First-principles data

DFT-r2SCAN gives Pd8In2SnPbSb4 [Cmmm] an average volume per atom of 20.7 A^3/atom.
HISS predicts that Ir2CoRuSi2 [P3m1] has a D(E) averaged from about 0.4 eV below to about 0.4 eV above EF of 0.367 states/eV per atom.
DFT-PBEsol gives Hg2SnSiAs4 [Aem2] a calculated band-gap energy of 0.00 eV.
OFR2 gives BaBiO3 [Pm-3m] (at 4 GPa) a calculated band-gap energy of 0.00 eV.
DFT-r2SCAN predicts that CuNi2AuIn2 [Cmmm] (ε_[001] = -1.5%, uniaxial) has a unit-cell edge length a of 5.366 Å, a lattice constant b of 8.771 Å, a cell parameter along the c axis of 4.316 Å, a crystal density of 9.933 g/cm^3, an average nearest-neighbor distance ⟨dNN⟩ of 2.582 Å and a shortest Au–neighbor distance in the first coordination shell of 2.570 Å.
WC predicts that CdFeC2O6 [R-3] (spins ferromagnetic) has a calculated band-gap energy of 0.00 eV.
DFT-r2SCAN predicts that Cu2CdSiO2Te2 [C2] has a crystal density of 5.923 g/cm^3, an average nearest-neighbor distance ⟨dNN⟩ of 2.010 Å, a unit-cell edge length a of 12.49 Å, a lattice constant b of 5.972 Å, a cell parameter along the c axis of 4.461 Å and a conventional unit cell angle β of 110.8 deg.
DFT-PBEsol gives BeZn4S3Se2 [I-4m2] (remark: without LO-TO splitting) a highest optical phonon frequency at Γ of 534 cm⁻¹.